Relaxed structures from a DFT study of S on N's site next to Zr on Al's site in AlN (P63mc)

They can include metastable forms and reference structures, such as a clean host or a free molecule. Learned potentials proposed many of the starting structures, and made any amorphous part.

A periodic cell (Al149N149SZr, charge +1, net moment 1 μB), relaxed in DD-r2SCAN (23.6% exact exchange):
300
Lattice="15.468 0 0 -7.734 13.3956 0 0 0 14.8518" pbc="T T T"
Al -0.005 1.782 -0.001
Al 9.284 1.782 -0.001
Al -1.553 4.463 -0.001
Al 10.833 4.463 -0.001
Al -4.636 9.828 0
Al -1.553 9.828 0
Al -3.094 12.502 0
Al 3.092 12.506 -0.001
Al 6.188 12.506 -0.001
N 4.64 4.228 1.798
N 2.827 7.272 1.768
N 6.452 7.27 1.768
N 3.072 1.744 1.888
N 6.207 1.744 1.888
N -0.005 1.783 1.892
N 9.285 1.783 1.892
N 12.374 1.783 1.889
N -1.551 4.461 1.892
N 1.551 4.468 1.894
N 7.729 4.468 1.894
N 10.83 4.461 1.892
Zr 4.637 6.35 1.935
N -3.094 7.149 1.885
N -0.065 7.15 1.886
N 9.344 7.15 1.886
N -4.633 9.83 1.89
N -1.556 9.83 1.89
N 4.64 9.798 1.889
N 1.513 9.867 1.887
N 7.766 9.867 1.887
N -6.184 12.503 1.886
N -3.094 12.498 1.89
N -0.005 12.503 1.886
N 3.095 12.501 1.892
N 6.184 12.501 1.892
Al 1.533 0.878 2.474
Al 4.64 0.883 2.469
Al 7.746 0.878 2.474
Al 10.832 0.892 2.475
Al 13.915 0.892 2.474
Al 3.079 3.514 2.474
Al 6.201 3.514 2.474
Al -0.007 3.566 2.475
Al 9.286 3.566 2.475
Al 12.374 3.564 2.475
Al -1.577 6.245 2.475
Al 10.856 6.245 2.475
Al 1.453 6.256 2.473
Al 7.826 6.256 2.473
Al -3.094 8.932 2.472
Al -0.017 8.938 2.468
Al 9.296 8.938 2.468
Al 3.041 8.981 2.475
Al 6.238 8.98 2.474
Al -4.64 11.612 2.472
Al -1.549 11.612 2.472
Al 1.536 11.633 2.475
Al 4.64 11.607 2.473
Al 7.744 11.632 2.475
N 1.529 0.878 4.366
N 4.64 0.887 4.37
N 7.75 0.878 4.366
N 10.831 0.893 4.365
N 13.916 0.893 4.365
N 3.063 3.516 4.375
N 6.216 3.516 4.375
N -0.003 3.57 4.368
N 9.283 3.57 4.369
N 12.374 3.565 4.366
N -1.571 6.243 4.367
S 4.64 6.25 4.363
N 10.85 6.243 4.367
N 1.479 6.256 4.373
N 7.8 6.256 4.373
N -3.094 8.929 4.366
N -0.009 8.934 4.37
N 9.288 8.934 4.37
N 3.052 8.983 4.372
N 6.227 8.983 4.372
N -4.642 11.611 4.366
N -1.547 11.611 4.366
N 1.54 11.632 4.366
N 4.64 11.606 4.366
N 7.739 11.632 4.366
Al 3.067 1.734 4.959
Al 6.213 1.734 4.959
Al -0.008 1.782 4.951
Al 9.288 1.782 4.951
Al 12.374 1.784 4.952
Al -1.554 4.459 4.952
Al 1.536 4.459 4.964
Al 7.744 4.459 4.964
Al 10.833 4.459 4.952
Al -3.094 7.147 4.957
Al -0.063 7.149 4.96
Al 9.342 7.149 4.96
Al -4.632 9.829 4.951
Al -1.557 9.829 4.951
Al 4.64 9.829 4.961
Al 1.509 9.873 4.959
Al 7.77 9.873 4.959
Al -6.185 12.502 4.956
Al -3.094 12.495 4.951
Al -0.003 12.502 4.956
Al 3.095 12.507 4.95
Al 6.185 12.507 4.95
Al 4.64 4.173 5.06
Al 2.839 7.292 5.06
Al 6.441 7.292 5.06
N -0.002 1.784 6.841
N 3.09 1.779 6.849
N 6.19 1.779 6.849
N 9.281 1.784 6.841
N 12.374 1.785 6.842
N -1.549 4.464 6.842
N 10.829 4.464 6.842
N -3.094 7.147 6.845
N -0.009 7.145 6.85
N 9.289 7.145 6.85
N -4.638 9.825 6.841
N -1.55 9.825 6.841
N 1.541 9.829 6.849
N 7.739 9.829 6.849
N -6.186 12.501 6.845
N -3.094 12.501 6.841
N -0.003 12.501 6.845
N 3.093 12.502 6.84
N 6.187 12.502 6.84
N 4.64 4.426 6.898
N 1.547 4.466 6.856
N 7.732 4.466 6.856
N 3.059 7.161 6.894
N 6.221 7.161 6.895
N 4.64 9.818 6.854
Al 1.54 0.888 7.433
Al 4.64 0.885 7.432
Al 7.74 0.888 7.433
Al 10.829 0.893 7.427
Al 13.918 0.893 7.427
Al -0.009 3.567 7.428
Al 9.288 3.567 7.428
Al 12.374 3.569 7.428
Al -1.556 6.247 7.433
Al 10.836 6.247 7.433
Al 4.64 6.25 7.426
Al -3.094 8.932 7.429
Al -0.009 8.935 7.432
Al 9.289 8.935 7.432
Al -4.639 11.609 7.429
Al -1.549 11.609 7.429
Al 1.544 11.618 7.432
Al 4.64 11.616 7.426
Al 7.735 11.618 7.432
Al 3.074 3.553 7.467
Al 6.206 3.553 7.467
Al 1.519 6.243 7.468
Al 7.76 6.243 7.468
Al 3.086 8.954 7.467
Al 6.194 8.954 7.467
N 1.543 0.892 9.319
N 4.64 0.891 9.318
N 7.736 0.892 9.319
N 10.828 0.893 9.316
N 13.919 0.893 9.316
N -0.006 3.569 9.314
N 3.089 3.569 9.344
N 6.19 3.569 9.344
N 9.285 3.569 9.315
N 12.374 3.57 9.316
N -1.551 6.249 9.318
N 1.54 6.25 9.346
N 7.739 6.25 9.346
N 10.83 6.249 9.318
N 4.64 6.252 9.322
N -3.094 8.931 9.317
N -0.005 8.933 9.317
N 3.091 8.935 9.345
N 6.189 8.935 9.345
N 9.284 8.933 9.317
N -4.641 11.61 9.318
N -1.548 11.61 9.318
N 1.546 11.613 9.318
N 4.64 11.614 9.313
N 7.733 11.613 9.318
Al -0.004 1.784 9.903
Al 3.092 1.774 9.908
Al 6.188 1.774 9.908
Al 9.284 1.784 9.903
Al 12.374 1.785 9.902
Al -1.551 4.463 9.903
Al 1.533 4.456 9.909
Al 4.64 4.466 9.916
Al 7.746 4.456 9.909
Al 10.83 4.462 9.903
Al -3.094 7.146 9.902
Al 3.094 7.143 9.918
Al 6.186 7.143 9.918
Al -0.014 7.15 9.904
Al 9.294 7.15 9.905
Al -4.638 9.826 9.904
Al -1.551 9.826 9.904
Al 1.534 9.832 9.905
Al 4.64 9.838 9.907
Al 7.745 9.832 9.905
Al -6.186 12.503 9.903
Al -3.094 12.5 9.905
Al -0.002 12.503 9.903
Al 3.093 12.506 9.903
Al 6.186 12.506 9.903
N -0.003 1.784 11.792
N 3.093 1.776 11.79
N 6.186 1.776 11.79
N 9.282 1.784 11.792
N 12.374 1.785 11.792
N -1.55 4.464 11.791
N 1.534 4.457 11.785
N 4.64 4.472 11.82
N 7.745 4.457 11.785
N 10.829 4.464 11.791
N -3.094 7.147 11.789
N 3.095 7.142 11.825
N 6.184 7.142 11.825
N -0.015 7.152 11.785
N 9.294 7.152 11.785
N -4.638 9.826 11.792
N -1.55 9.826 11.792
N 1.533 9.831 11.786
N 4.64 9.837 11.784
N 7.746 9.831 11.786
N -6.186 12.503 11.79
N -3.094 12.502 11.793
N -0.003 12.503 11.79
N 3.093 12.504 11.791
N 6.187 12.504 11.791
Al 1.517 6.241 12.347
Al 7.762 6.241 12.347
Al 3.087 8.958 12.348
Al 6.192 8.958 12.348
Al 1.542 0.89 12.375
Al 4.64 0.889 12.379
Al 7.737 0.89 12.375
Al 10.828 0.893 12.377
Al 13.919 0.893 12.377
Al -0.01 3.566 12.38
Al 3.076 3.56 12.357
Al 6.204 3.56 12.357
Al 9.289 3.566 12.38
Al 12.374 3.57 12.377
Al -1.555 6.25 12.373
Al 10.834 6.25 12.373
Al 4.64 6.25 12.412
Al -3.094 8.932 12.376
Al -0.008 8.934 12.376
Al 9.287 8.934 12.376
Al -4.64 11.611 12.377
Al -1.549 11.611 12.377
Al 1.543 11.617 12.374
Al 4.64 11.62 12.379
Al 7.736 11.617 12.374
N 3.061 3.55 14.235
N 6.218 3.55 14.235
N 1.495 6.235 14.223
N 7.784 6.235 14.223
N 3.08 8.98 14.226
N 6.199 8.98 14.226
N 1.538 0.889 14.262
N 4.64 0.894 14.269
N 7.741 0.889 14.262
N 10.829 0.893 14.267
N 13.918 0.893 14.267
N -0.009 3.567 14.27
N 9.288 3.567 14.27
N 12.374 3.568 14.267
N -1.561 6.246 14.26
N 10.84 6.245 14.26
N -3.094 8.931 14.266
N -0.004 8.932 14.268
N 9.283 8.932 14.268
N -4.641 11.611 14.266
N -1.548 11.612 14.266
N 1.543 11.623 14.261
N 4.64 11.615 14.27
N 7.736 11.623 14.261
N 4.64 6.256 14.379
Al 2.969 7.215 14.736
Al 6.309 7.214 14.738
Al 4.64 4.348 14.786
Al 1.535 4.46 14.842
Al 7.744 4.46 14.842
Al -3.094 7.146 14.848
Al -0.032 7.146 14.847
Al 9.311 7.145 14.847
Al 1.528 9.849 14.849
Al 4.64 9.83 14.838
Al 7.751 9.849 14.849
Al -6.186 12.505 14.849
Al -0.003 12.505 14.849
Al 3.081 1.769 14.85
Al 6.198 1.769 14.85
Al 12.374 1.784 14.85

A periodic cell (Al149N149SZr, net moment 2 μB), relaxed in DD-r2SCAN (23.6% exact exchange):
300
Lattice="15.468 0 0 -7.734 13.3956 0 0 0 14.8518" pbc="T T T"
Al -0.003 1.785 0
Al 3.082 1.773 0.001
Al 6.196 1.773 0.001
Al 9.281 1.785 0
Al 12.373 1.786 -0.001
Al -1.55 4.465 0
Al 10.828 4.465 0
Al -3.095 7.144 -0.001
Al -0.018 7.142 0.001
Al 9.296 7.142 0.001
Al -4.64 9.825 0.002
Al -1.55 9.824 0.002
Al 1.539 9.839 0.001
Al 7.739 9.84 0.001
Al -6.189 12.503 -0.001
Al -3.095 12.501 0.002
Al -0.001 12.503 -0.001
Al 3.092 12.505 0
Al 6.186 12.505 0
N 4.639 4.133 1.764
N 2.804 7.311 1.763
N 6.474 7.311 1.764
N 3.062 1.731 1.89
N 6.216 1.731 1.89
N -0.007 1.785 1.893
N 9.285 1.785 1.893
N 12.373 1.786 1.889
N -1.551 4.461 1.893
N 1.553 4.47 1.893
N 7.725 4.47 1.893
N 10.83 4.461 1.893
Zr 4.639 6.252 1.917
N -3.095 7.147 1.887
N -0.065 7.146 1.89
N 9.343 7.146 1.89
N -4.635 9.828 1.892
N -1.555 9.828 1.892
N 4.639 9.815 1.892
N 1.512 9.878 1.889
N 7.766 9.878 1.889
N -6.187 12.502 1.887
N -3.095 12.495 1.892
N -0.003 12.502 1.887
N 3.094 12.508 1.893
N 6.184 12.508 1.893
Al 1.529 0.875 2.476
Al 4.639 0.886 2.466
Al 7.749 0.875 2.476
Al 10.831 0.896 2.475
Al 13.915 0.896 2.475
Al 3.079 3.51 2.476
Al 6.199 3.51 2.476
Al -0.001 3.573 2.473
Al 9.279 3.573 2.473
Al 12.373 3.567 2.475
Al -1.572 6.246 2.476
Al 10.851 6.247 2.476
Al 1.485 6.271 2.476
Al 7.794 6.271 2.476
Al -3.095 8.93 2.471
Al -0.008 8.934 2.466
Al 9.286 8.934 2.466
Al 3.045 8.973 2.476
Al 6.234 8.973 2.475
Al -4.642 11.61 2.471
Al -1.548 11.61 2.471
Al 1.538 11.633 2.476
Al 4.639 11.609 2.473
Al 7.74 11.633 2.476
S 4.639 6.251 4.337
N 1.527 0.877 4.369
N 4.639 0.884 4.37
N 7.751 0.877 4.369
N 10.831 0.896 4.366
N 13.915 0.896 4.366
N 3.062 3.511 4.379
N 6.216 3.511 4.379
N -0.003 3.571 4.368
N 9.282 3.571 4.368
N 12.373 3.567 4.366
N -1.572 6.244 4.369
N 10.85 6.244 4.369
N 1.477 6.256 4.379
N 7.801 6.257 4.379
N -3.095 8.929 4.367
N -0.009 8.935 4.37
N 9.287 8.935 4.37
N 3.054 8.987 4.379
N 6.224 8.987 4.379
N -4.643 11.61 4.367
N -1.547 11.61 4.367
N 1.54 11.634 4.369
N 4.639 11.612 4.368
N 7.738 11.634 4.369
Al 9.286 1.785 4.95
Al 10.831 4.461 4.95
Al -4.634 9.828 4.949
Al -1.556 9.828 4.949
Al -3.095 12.494 4.949
Al 3.094 12.509 4.95
Al 3.068 1.735 4.957
Al 6.21 1.735 4.957
Al -0.008 1.785 4.95
Al 12.373 1.786 4.952
Al 4.639 4.195 5.048
Al -1.553 4.461 4.95
Al 1.54 4.462 4.959
Al 7.738 4.462 4.958
Al -3.095 7.147 4.956
Al -0.058 7.149 4.957
Al 9.336 7.149 4.957
Al 2.858 7.28 5.048
Al 6.42 7.28 5.048
Al 4.639 9.83 4.958
Al 1.513 9.87 4.957
Al 7.765 9.87 4.957
Al -6.187 12.502 4.956
Al -0.003 12.502 4.956
Al 6.184 12.509 4.95
N -0.003 1.785 6.841
N 3.089 1.775 6.849
N 6.189 1.775 6.849
N 9.281 1.785 6.841
N 12.373 1.786 6.842
N -1.55 4.465 6.841
N 10.828 4.465 6.841
N -3.095 7.148 6.846
N -0.013 7.147 6.849
N 9.291 7.147 6.849
N -4.638 9.826 6.841
N -1.552 9.826 6.841
N 1.537 9.833 6.849
N 7.741 9.833 6.849
N -6.186 12.501 6.846
N -3.095 12.499 6.841
N -0.004 12.501 6.846
N 3.091 12.505 6.841
N 6.187 12.505 6.841
N 4.639 4.423 6.894
N 1.546 4.466 6.854
N 7.732 4.466 6.853
N 3.055 7.166 6.894
N 6.223 7.166 6.894
N 4.639 9.823 6.853
Al 1.539 0.888 7.431
Al 4.639 0.884 7.43
Al 7.739 0.888 7.431
Al 10.828 0.894 7.427
Al 13.918 0.894 7.427
Al -0.008 3.568 7.425
Al 9.286 3.568 7.425
Al 12.373 3.57 7.427
Al -1.556 6.249 7.431
Al 10.834 6.249 7.431
Al 4.639 6.251 7.408
Al -3.095 8.933 7.429
Al -0.009 8.935 7.43
Al 9.287 8.935 7.43
Al -4.64 11.609 7.429
Al -1.55 11.609 7.429
Al 1.544 11.618 7.431
Al 4.639 11.618 7.425
Al 7.734 11.618 7.431
Al 3.074 3.553 7.459
Al 6.204 3.553 7.459
Al 1.52 6.245 7.459
Al 7.758 6.245 7.458
Al 3.085 8.956 7.459
Al 6.193 8.956 7.459
N 1.541 0.891 9.317
N 4.639 0.888 9.315
N 7.737 0.891 9.317
N 10.827 0.894 9.316
N 13.919 0.894 9.316
N -0.008 3.569 9.312
N 3.086 3.566 9.336
N 6.192 3.566 9.336
N 9.286 3.569 9.312
N 12.373 3.571 9.316
N -1.552 6.249 9.317
N 1.537 6.249 9.336
N 7.741 6.25 9.336
N 10.83 6.249 9.317
N 4.639 6.251 9.305
N -3.095 8.931 9.318
N -0.006 8.933 9.315
N 3.09 8.939 9.336
N 6.188 8.939 9.336
N 9.284 8.933 9.315
N -4.641 11.609 9.318
N -1.549 11.609 9.318
N 1.546 11.614 9.317
N 4.639 11.617 9.312
N 7.732 11.614 9.317
Al -0.004 1.785 9.903
Al 3.091 1.774 9.903
Al 6.187 1.774 9.903
Al 9.282 1.785 9.903
Al 12.373 1.786 9.903
Al -1.551 4.463 9.903
Al 1.533 4.458 9.902
Al 4.639 4.467 9.904
Al 7.745 4.458 9.902
Al 10.829 4.463 9.903
Al -3.095 7.145 9.904
Al -0.012 7.15 9.903
Al 3.094 7.143 9.904
Al 6.184 7.143 9.904
Al 9.29 7.149 9.903
Al -4.639 9.825 9.906
Al -1.551 9.825 9.906
Al 1.536 9.831 9.903
Al 4.639 9.837 9.902
Al 7.742 9.831 9.903
Al -6.188 12.502 9.904
Al -3.095 12.5 9.906
Al -0.002 12.502 9.904
Al 3.093 12.506 9.903
Al 6.185 12.506 9.903
N -0.003 1.785 11.791
N 3.092 1.773 11.783
N 6.186 1.773 11.783
N 9.281 1.785 11.791
N 12.373 1.786 11.792
N -1.55 4.464 11.791
N 1.533 4.458 11.777
N 4.639 4.467 11.799
N 7.745 4.458 11.777
N 10.828 4.464 11.791
N -3.095 7.146 11.79
N 3.094 7.144 11.799
N 6.184 7.144 11.799
N -0.013 7.151 11.783
N 9.291 7.151 11.783
N -4.64 9.825 11.794
N -1.55 9.825 11.793
N 1.534 9.831 11.783
N 4.639 9.838 11.777
N 7.744 9.831 11.783
N -6.187 12.502 11.79
N -3.095 12.5 11.794
N -0.003 12.502 11.79
N 3.092 12.505 11.791
N 6.186 12.505 11.791
Al 3.077 3.561 12.348
Al 6.201 3.561 12.347
Al 1.527 6.244 12.348
Al 7.751 6.244 12.347
Al 3.09 8.95 12.347
Al 6.188 8.95 12.347
Al 1.543 0.89 12.376
Al 4.639 0.89 12.379
Al 7.735 0.89 12.376
Al 10.827 0.894 12.379
Al 13.919 0.894 12.379
Al -0.006 3.569 12.381
Al 9.284 3.569 12.38
Al 12.373 3.572 12.379
Al -1.552 6.251 12.376
Al 4.639 6.251 12.403
Al 10.83 6.251 12.376
Al -3.095 8.931 12.379
Al -0.004 8.932 12.379
Al 9.282 8.932 12.379
Al -4.642 11.61 12.379
Al -1.548 11.61 12.379
Al 1.544 11.613 12.376
Al 4.639 11.616 12.38
Al 7.734 11.613 12.376
N 3.057 3.543 14.218
N 6.221 3.543 14.218
N 1.503 6.235 14.218
N 7.775 6.236 14.218
N 3.085 8.976 14.218
N 6.193 8.976 14.218
N 1.537 0.887 14.262
N 4.639 0.892 14.269
N 7.741 0.887 14.262
N 10.828 0.894 14.268
N 13.918 0.894 14.267
N -0.007 3.569 14.27
N 9.285 3.569 14.27
N 12.373 3.57 14.268
N -1.558 6.248 14.262
N 10.836 6.248 14.262
N 4.639 6.252 14.317
N -3.095 8.931 14.268
N -0.002 8.931 14.269
N 9.28 8.931 14.269
N -4.642 11.61 14.268
N -1.548 11.61 14.268
N 1.544 11.62 14.262
N 4.639 11.616 14.27
N 7.734 11.62 14.262
Al 4.639 4.352 14.771
Al 1.546 4.466 14.842
Al 7.732 4.466 14.842
Al 2.994 7.201 14.771
Al 6.284 7.201 14.771
Al 4.639 9.823 14.841

A periodic cell (Al149N149SZr, charge -1, net moment 1 μB), relaxed in DD-r2SCAN (23.6% exact exchange):
300
Lattice="15.468 0 0 -7.734 13.3956 0 0 0 14.8518" pbc="T T T"
Al 0 1.786 0
Al 3.087 1.785 0.004
Al 6.194 1.787 0.013
Al 9.277 1.791 0
Al 12.372 1.787 -0.001
Al -1.548 4.465 0
Al 10.821 4.466 0
Al -3.096 7.143 0.001
Al -0.007 7.14 0.003
Al 9.283 7.138 0.013
Al -4.643 9.822 0.005
Al -1.547 9.823 0.004
Al 1.547 9.831 0.003
Al 7.732 9.829 0.004
Al -6.189 12.503 -0.001
Al -3.094 12.505 0.005
Al 0 12.505 0.001
Al 3.093 12.503 0
Al 6.187 12.502 0
N 4.604 4.06 1.741
N 6.52 7.378 1.741
N 2.838 7.292 1.789
N 3.049 1.714 1.891
N 6.222 1.745 1.9
N -0.01 1.784 1.894
N 9.29 1.782 1.893
N 12.373 1.787 1.89
N -1.553 4.461 1.893
N 1.543 4.463 1.895
N 7.748 4.457 1.88
N 10.835 4.459 1.893
Zr 4.737 6.195 1.88
N -3.094 7.145 1.889
N -0.056 7.143 1.891
N 9.334 7.134 1.9
N -4.635 9.825 1.894
N -1.552 9.826 1.894
N 4.64 9.827 1.895
N 1.519 9.873 1.891
N 7.774 9.897 1.891
N -6.186 12.502 1.888
N -3.093 12.497 1.894
N -0.001 12.502 1.889
N 3.094 12.51 1.893
N 6.184 12.512 1.894
Al 1.525 0.87 2.477
Al 4.643 0.899 2.463
Al 7.747 0.882 2.475
Al 10.83 0.896 2.474
Al 13.913 0.897 2.474
Al 3.065 3.496 2.474
Al -0.003 3.573 2.472
Al 6.186 3.564 2.489
Al 9.28 3.572 2.468
Al 12.373 3.568 2.474
Al -1.567 6.247 2.474
Al 10.843 6.245 2.475
Al 1.507 6.269 2.474
Al 7.74 6.256 2.488
Al -3.095 8.928 2.471
Al -0.001 8.93 2.465
Al 9.277 8.924 2.463
Al 3.058 8.956 2.474
Al 6.238 8.993 2.474
Al -4.642 11.61 2.47
Al -1.546 11.611 2.471
Al 1.54 11.629 2.474
Al 4.638 11.611 2.472
Al 7.742 11.64 2.477
S 4.64 6.251 4.296
N 1.525 0.876 4.372
N 4.638 0.882 4.371
N 7.753 0.874 4.371
N 10.832 0.896 4.367
N 13.914 0.897 4.368
N 3.059 3.508 4.383
N 6.219 3.503 4.397
N -0.007 3.569 4.369
N 9.284 3.57 4.369
N 12.374 3.567 4.367
N -1.57 6.244 4.368
N 10.853 6.244 4.371
N 1.477 6.253 4.381
N 7.809 6.258 4.397
N -3.093 8.929 4.367
N -0.008 8.935 4.37
N 9.289 8.938 4.371
N 3.057 8.99 4.381
N 6.225 8.993 4.383
N -4.643 11.611 4.367
N -1.546 11.609 4.367
N 1.542 11.633 4.368
N 4.64 11.616 4.369
N 7.738 11.637 4.372
Al 9.285 1.786 4.948
Al -1.553 4.461 4.949
Al 10.83 4.461 4.948
Al -4.634 9.828 4.946
Al -1.553 9.827 4.948
Al -3.094 12.495 4.946
Al 3.094 12.509 4.949
Al 3.07 1.736 4.955
Al 6.209 1.734 4.955
Al -0.008 1.785 4.95
Al 12.372 1.787 4.951
Al 4.642 4.211 5.033
Al 1.54 4.462 4.955
Al 7.734 4.465 4.955
Al -3.093 7.146 4.955
Al -0.053 7.148 4.953
Al 9.337 7.151 4.955
Al 2.872 7.272 5.037
Al 6.408 7.27 5.033
Al 4.64 9.83 4.955
Al 1.517 9.867 4.953
Al 7.765 9.869 4.955
Al -6.186 12.502 4.957
Al -0.001 12.501 4.955
Al 6.184 12.51 4.95
N -0.004 1.784 6.842
N 3.088 1.771 6.848
N 6.19 1.768 6.85
N 9.282 1.784 6.841
N 12.373 1.787 6.843
N -1.551 4.465 6.841
N 10.83 4.465 6.841
N -3.093 7.148 6.845
N -0.015 7.148 6.847
N 9.298 7.151 6.85
N -4.636 9.827 6.839
N -1.551 9.826 6.841
N 1.536 9.834 6.847
N 7.744 9.835 6.848
N -6.185 12.501 6.846
N -3.094 12.496 6.839
N -0.003 12.499 6.845
N 3.091 12.506 6.841
N 6.187 12.506 6.842
N 4.636 4.422 6.886
N 1.543 4.464 6.851
N 7.735 4.464 6.852
N 3.054 7.167 6.89
N 6.222 7.169 6.886
N 4.639 9.827 6.851
Al 1.539 0.887 7.431
Al 4.639 0.883 7.427
Al 7.74 0.886 7.429
Al 10.827 0.894 7.427
Al 13.918 0.895 7.428
Al -0.008 3.569 7.424
Al 3.074 3.553 7.449
Al 6.202 3.552 7.444
Al 9.286 3.569 7.422
Al 12.373 3.571 7.427
Al -1.555 6.249 7.431
Al 1.52 6.246 7.45
Al 7.759 6.248 7.444
Al 10.836 6.249 7.429
Al 4.639 6.252 7.392
Al -3.094 8.933 7.428
Al -0.008 8.935 7.428
Al 9.289 8.936 7.427
Al 3.085 8.956 7.45
Al 6.194 8.956 7.449
Al -4.639 11.608 7.429
Al -1.549 11.608 7.428
Al 1.544 11.617 7.431
Al 4.639 11.618 7.424
Al 7.735 11.618 7.431
N 1.54 0.891 9.316
N 4.638 0.886 9.312
N 7.739 0.889 9.315
N 10.828 0.894 9.316
N 13.918 0.894 9.317
N -0.009 3.568 9.311
N 3.083 3.564 9.325
N 6.193 3.564 9.322
N 9.288 3.567 9.308
N 12.374 3.571 9.316
N -1.551 6.249 9.317
N 1.534 6.249 9.325
N 10.833 6.249 9.315
N 4.639 6.252 9.289
N 7.744 6.25 9.322
N -3.094 8.931 9.318
N -0.005 8.933 9.315
N 3.089 8.943 9.325
N 6.189 8.943 9.325
N 9.285 8.935 9.312
N -4.641 11.609 9.318
N -1.548 11.609 9.318
N 1.546 11.614 9.317
N 4.639 11.619 9.311
N 7.733 11.616 9.316
Al -0.004 1.786 9.904
Al 3.092 1.776 9.9
Al 6.187 1.775 9.896
Al 9.282 1.786 9.903
Al 12.373 1.787 9.904
Al -1.55 4.464 9.904
Al 1.535 4.46 9.898
Al 4.639 4.467 9.887
Al 7.743 4.46 9.891
Al 10.828 4.464 9.903
Al -3.095 7.145 9.905
Al -0.009 7.148 9.904
Al 3.093 7.145 9.887
Al 6.185 7.144 9.887
Al 9.29 7.15 9.896
Al -4.64 9.825 9.907
Al -1.549 9.825 9.907
Al 1.539 9.829 9.904
Al 4.638 9.836 9.898
Al 7.742 9.83 9.9
Al -6.188 12.503 9.905
Al -3.095 12.501 9.907
Al -0.001 12.503 9.905
Al 3.093 12.506 9.904
Al 6.185 12.505 9.904
N -0.003 1.786 11.791
N 3.093 1.772 11.778
N 6.186 1.771 11.773
N 9.28 1.785 11.79
N 12.373 1.787 11.792
N -1.55 4.464 11.792
N 1.533 4.461 11.77
N 4.638 4.464 11.772
N 7.745 4.459 11.761
N 10.828 4.465 11.79
N -3.094 7.146 11.791
N 3.088 7.147 11.771
N 6.187 7.146 11.772
N -0.011 7.15 11.783
N 9.294 7.153 11.773
N -4.639 9.825 11.795
N -1.549 9.825 11.794
N 1.536 9.83 11.783
N 4.637 9.837 11.77
N 7.745 9.831 11.778
N -6.187 12.502 11.79
N -3.094 12.501 11.795
N -0.002 12.502 11.791
N 3.093 12.505 11.792
N 6.186 12.505 11.791
Al 3.081 3.565 12.343
Al 6.198 3.564 12.337
Al 7.747 6.246 12.337
Al 6.187 8.944 12.343
Al 1.546 0.892 12.378
Al 4.641 0.894 12.381
Al 7.732 0.893 12.379
Al 10.825 0.894 12.38
Al 13.92 0.894 12.38
Al -0.002 3.572 12.382
Al 9.279 3.573 12.381
Al 12.372 3.573 12.38
Al 1.538 6.247 12.352
Al -1.549 6.252 12.379
Al 4.636 6.253 12.379
Al 10.826 6.253 12.379
Al -3.095 8.93 12.381
Al -0.001 8.931 12.381
Al 3.093 8.94 12.352
Al 9.28 8.929 12.381
Al -4.641 11.61 12.382
Al -1.548 11.61 12.381
Al 1.545 11.611 12.379
Al 4.639 11.611 12.382
Al 7.734 11.61 12.378
N 3.06 3.545 14.204
N 6.222 3.537 14.196
N 1.512 6.239 14.222
N 7.782 6.239 14.196
N 4.624 6.261 14.247
N 3.087 8.967 14.222
N 6.193 8.973 14.204
N 1.539 0.888 14.261
N 4.641 0.893 14.271
N 7.738 0.888 14.263
N 10.827 0.895 14.268
N 13.918 0.894 14.268
N -0.004 3.571 14.27
N 9.28 3.572 14.265
N 12.372 3.572 14.268
N -1.555 6.249 14.264
N 10.834 6.25 14.263
N -3.094 8.931 14.269
N -0.001 8.931 14.27
N 9.281 8.93 14.271
N -4.641 11.609 14.27
N -1.548 11.609 14.269
N 1.544 11.617 14.264
N 4.639 11.614 14.27
N 7.734 11.618 14.261
Al 4.654 4.376 14.772
Al 1.56 4.469 14.843
Al 7.709 4.479 14.843
Al 3.031 7.18 14.801
Al 6.271 7.177 14.772
Al 4.644 9.81 14.843
